Computed values

Compound	Case	Functional	Remark	Result
S on Si's site with added H near the interface of HfO2/SiO2 on Si0.75Ge0.25(001) strained to Si	2.5 Å into the Si0.75Ge0.25 from interface 1, the upper (001) face of Si0.75Ge0.25 against SiO2	TASK	one site in one model; the same calculation in HSE06 missed its lab check	thermodynamic charge-state transition energy (+1/0) from the valence band top of Si0.75Ge0.25 0.51 eV
B on Si's site with added H near the interface of SiO2 on Si0.75Ge0.25(001) strained to Si	3.5 Å into the Si0.75Ge0.25 from interface 1	HISS	one site in one model; one charge is only metastable; its depth differs with its charge; the same calculation in HSE06 missed its lab check	thermodynamic charge-state transition energy (-1/-2) from the valence band top of Si0.75Ge0.25 1.57 eV